Calculated properties

## antiperovskite La3SnC, Mössbauer signal from 119Sn nuclei
r2SCAN results
Sn isomer shift δ (vs. CaSnO3 or SnO2): 1.78 mm/s
tin quadrupole splitting Δ: 0.00 mm/s

## Na5Sn2 in R-3m, Mössbauer signal from 119Sn nuclei
r2SCAN results
Sn isomer shift δ (vs. CaSnO3 or SnO2): 2.11 mm/s
tin quadrupole splitting Δ: -0.70 mm/s
principal EFG component V_zz at the Sn site: 8.46 ×10²¹ V/m²
EFG asymmetry parameter η at the Sn site: 0.00

## CaCuSn in Pnma, Mössbauer signal from 119Sn nuclei
r2SCAN results
Sn isomer shift δ (vs. CaSnO3 or SnO2): 1.84 mm/s
tin quadrupole splitting Δ: -1.04 mm/s
principal EFG component V_zz at the Sn site: 12.5 ×10²¹ V/m²
EFG asymmetry parameter η at the Sn site: 0.11

## NH4ZrSnF7 in Pmna, Mössbauer signal from 119Sn nuclei
r2SCAN results
Sn isomer shift δ (vs. CaSnO3 or SnO2): 3.63 mm/s
tin quadrupole splitting Δ: 1.73 mm/s
principal EFG component V_zz at the Sn site: -20.7 ×10²¹ V/m²
EFG asymmetry parameter η at the Sn site: 0.19

## MnNi6Sn in P-6m2, 119Sn Mössbauer spectrum
r2SCAN results
Sn isomer shift δ (vs. CaSnO3 or SnO2): 1.29 mm/s
tin quadrupole splitting Δ: -0.05 mm/s
principal EFG component V_zz at the Sn site: 0.59 ×10²¹ V/m²
EFG asymmetry parameter η at the Sn site: 0.00

## Ba3Zn4Sn2 in C2/m, Mössbauer signal from 119Sn nuclei
r2SCAN results
Sn isomer shift δ (vs. CaSnO3 or SnO2): 1.88 mm/s
tin quadrupole splitting Δ: 0.47 mm/s
principal EFG component V_zz at the Sn site: -5.31 ×10²¹ V/m²
EFG asymmetry parameter η at the Sn site: 0.64

## Ca4SnSe5 in C2/m, Mössbauer signal from 119Sn nuclei
r²SCAN+rVV10 results
Sn isomer shift δ (vs. CaSnO3 or SnO2): 4.03 mm/s
tin quadrupole splitting Δ: -0.04 mm/s
principal EFG component V_zz at the Sn site: 0.50 ×10²¹ V/m²
EFG asymmetry parameter η at the Sn site: 0.49

## Hf2Fe3Sn in P6_3/mmc, Mössbauer signal from 119Sn nuclei
r2SCAN results
Sn isomer shift δ (vs. CaSnO3 or SnO2): 1.41 mm/s
EFG asymmetry parameter η at the Sn site: 0.00

## Sc2AgSn in P4/mmm, Mössbauer signal from 119Sn nuclei
r2SCAN results
Sn isomer shift δ (vs. CaSnO3 or SnO2): 1.80 mm/s
tin quadrupole splitting Δ: 0.85 mm/s
principal EFG component V_zz at the Sn site: -10.3 ×10²¹ V/m²
EFG asymmetry parameter η at the Sn site: 0.00

## MgIn3Sn in P2_1/c, Mössbauer signal from 119Sn nuclei
r2SCAN results
Sn isomer shift δ (vs. CaSnO3 or SnO2): 2.58 mm/s
tin quadrupole splitting Δ: -1.11 mm/s
principal EFG component V_zz at the Sn site: 11.8 ×10²¹ V/m²
EFG asymmetry parameter η at the Sn site: 0.93

## LaSnBi in Cmcm, 119Sn Mössbauer spectrum
r²SCAN+rVV10 results
Sn isomer shift δ (vs. CaSnO3 or SnO2): 2.12 mm/s
tin quadrupole splitting Δ: 1.37 mm/s
principal EFG component V_zz at the Sn site: -16.2 ×10²¹ V/m²
EFG asymmetry parameter η at the Sn site: 0.38

## ZnGa5Sn in P4/mmm, 119Sn Mössbauer spectrum
r2SCAN results
Sn isomer shift δ (vs. CaSnO3 or SnO2): 2.58 mm/s
tin quadrupole splitting Δ: 0.18 mm/s
principal EFG component V_zz at the Sn site: -2.23 ×10²¹ V/m²
EFG asymmetry parameter η at the Sn site: 0.00